DFT results

When W on Hf's site in HfO2 (Pca21) (charge 0, spin 1, about C1 symmetry, nucleus: O with 1 W at 2.10 Å and 3 Hf at 2.15 to 2.25 Å, 2.1 Å from the atom with the most spin) is calculated with PBEsol on HSE06 geometries (remark: the electron may be partly the host's own), the ¹⁷O Fermi contact term is 1.61 MHz, the ¹⁷O anisotropic hfi parameter (A∥ − a)/2 is 1.93 MHz, the e²qQ/h for ¹⁷O is 1.59 MHz and the N↑ − N↓ in the atom's Voronoi cell is 0.068 electrons.